[r2SCAN shifted to the HSE06 gap] Ba₃Li₂Si₂ (space group Pbcm, no. 57): n_∞ = 3.87, electronic contribution to the dielectric constant = 14.9, index of refraction at 589 nm = 3.88, optical birefringence (λ → ∞) = 0.170, Δn(589 nm) = 0.377, E_onset (direct absorption, α = 1/μm) = 1.00 eV